Simulation summary

compound & symmetry & system & theory & net magnetization [μ_B/atom] \\
\hline
MnGeSe$_{4}$ & #10 & alternating spin-up and spin-down (001) planes & rev-vdW-DF2 & 0.00 \\